Compound & Case & Functional & Remark & Result \\
\hline
Cl_Mo substitutional defect at the (103) symmetric [010]-tilt grain boundary in C11b MoSi$_2$ & 0.99 nm² per solute atom & r2SCAN & not checked against measurements & free-surface segregation energy from a substitutional site in bulk MoSi2 (negative if bound) (solute left where the cleavage finds it) -6.79 eV \\
the reaction AlCpCl* → AlCl* + (Cp)* on Al/Co-terminated CoAl(110) & - & harmonic transition-state theory on RPBE//rev-vdW-DF2 & an adsorbate's ring lies on the surface, and has nearly left its metal & log10 of the forward rate constant in s⁻¹ (200 °C) 9.7; log10 of the forward rate constant in s⁻¹ (300 °C) 10.4; log10 of the forward rate constant in s⁻¹ (400 °C) 10.8 \\